Compound & Space group & Case & Functional & Electron effective mass m* [m_e] \\
\hline
Cd$_{2}$HfSnO$_{6}$ & R3 & - & mBJ & 0.39 \\
LiBiBr4 & - & sheet, +0.5% biaxial strain in its plane & PBEsol & 0.38 \\
ScCu$_{2}$AlO$_{4}$ & C2/m & - & PBE & 0.69 \\
yttrium orthoaluminate & C2/m & - & PBE & 0.97 \\